DFT results

At the r²SCAN, quasi-harmonic to first order level, CoMn3N4 in C2/m shows a r²SCAN orientation-averaged coefficient of linear thermal expansion at 300 K of 10.0 ×10⁻⁶ K⁻¹, a mean linear CTE (300–1000 K, r2SCAN) of 11.8 ×10⁻⁶ K⁻¹, a mode-averaged Grüneisen parameter at 300 K calculated with the r²SCAN functional of 1.81 and a (∂P/∂T)_V at 300 K (r2SCAN) of 6.97 MPa/K.
According to DFT (r2SCAN), rhombohedral Y₈ZnHf₇N₁₆ in R3̄m has a photon-energy span of the optically clear window above the lowest-lying plasmon mode of 0.53 eV, a spectral bandwidth of optical hyperbolicity of 0.00 eV, a chroma C* of 60, a CIE 1976 lightness (L*) of 54, a CIELAB a* of 56 and a colour coordinate b* of 22.
According to DFT (r2SCAN), trigonal Bi₂Ti₂O₇ in P3₂ has an E_form of -2.41 eV per atom.
According to hybrid DFT (HSE06), monoclinic BiAuTe in C2/c has a computed minimum vertical gap between the valence and conduction bands of 0.64 eV.
At the G0W0 from r²SCAN level, BaTa8O12 in R-3 (start: r²SCAN) shows a G0W0 quasiparticle weight at the Fermi level (r2SCAN starting point) of 0.64, a Fermi-level band narrowing in r2SCAN-based single-shot GW of -2 % and an occupied quasiparticle bandwidth from one-shot GW on r2SCAN of 3.14 eV.
At the r²SCAN+rVV10 level, tetragonal CaPb₄Te₅ in I4/m shows a D_calc of 7.37 g/cm3, an E_hull (compound itself excluded from the hull) of 8 meV atom⁻¹ and a crystal binding energy relative to isolated atoms of 3.46 eV per atom.
At the DFT (r2SCAN) level, LaAlN2 in Pna21 (remark: without LO-TO splitting) shows a highest phonon wavenumber at q = 0 (without LO–TO splitting) of 772 cm-1.
According to Boltzmann equation in PET-MAD, on a structure that the potential relaxed and DFT didn't, tetragonal BiThNSe₂ in P4/nmm (temperature: 300) has an off-diagonal fraction κOD/κL at 300 K (phonon Boltzmann transport, MLFF) of 5.65 %, a fractional four-phonon scattering rate Γ4/Γ_tot of heat-carrying phonons at 300 K from the Boltzmann transport equation (BTE) using an ML interatomic potential of 8.5 %, a MFP below which phonons contribute 50% of κ_lat at 300 K (ML potential, BTE) of 7.0 nm, a MLIP lattice thermal conductivity in the a direction at 300 K from the phonon BTE of 4.92 W m-1 K-1, a b-axis lattice thermal conductivity at 300 K (machine-learned interatomic potential, phonon BTE) of 4.92 W m-1 K-1 and a lattice thermal conductivity along the c axis at 300 K (BTE, MLIP) of 0.57 W m-1 K-1.